Calculated properties

## Bi2Fe [I4/mcm, No. 140], Cd_Bi, 1-in-16 replacement
SevenNet-0 (machine-learned potential) results
substitution energy: -0.21 eV

## AgBaGaMg2 [I4mm, No. 107], Sr_Ba, 1-in-5 replacement
HSE06 hybrid DFT results
substitution energy: 0.06 eV

## GaNiSn [F-43m, No. 216], Ge_Ga, 1-in-8 replacement
DFT (PBEsol) results
substitution energy: 0.25 eV

## Ag2GeHgSSe3 [Cm, No. 8], Ga_Ge, 1-in-4 replacement
r2SCAN meta-GGA results
substitution energy: -0.51 eV

## InPt9Ti2 [P4/mmm, No. 123], W_Ti, 1-in-4 replacement
TM results
remark: doubtful: it includes the strain energy of another functional's geometry
substitution energy: 2.87 eV

## Ag2HgSSe3Si [Cm, No. 8], As_S, 1-in-4 replacement
HSE06 hybrid DFT results
substitution energy: 1.64 eV

## CoCuScSn [F-43m, No. 216], Fe_Cu, 1-in-8 replacement
DFT-LDA results
remark: doubtful: it includes the strain energy of another functional's geometry
substitution energy: -0.29 eV

## AuCu5Zn2 [Pbam, No. 55], Ag_Au, 1-in-4 replacement
DFT (PBEsol) results
substitution energy: 0.48 eV